DFT results

| Formula | Case | Method | Remark | Harmonic wavenumber [cm-1] |
|---|---|---|---|---|
| α-cristobalite SiO2(101) with a single-silanol density of 4.9 nm⁻² | band of the bend of OH bonded to Si (mixed with the motion of the slab's own bonds; the lower in wavenumber of 2 such; one mode per cell) at the reacting site after the step O-SiMe3* + ZnEt2 → O-ZnEt* + SiMe3Et (earlier: SiMe3(NMe2) binds at O-H and loses NMe2 as HNMe2), 1.6 nm² cell | rev-vdW-DF2 | such values missed their lab check in r2SCAN+rVV10; the product may have lower forms; less sure, as it couples to atoms that were held | 833 |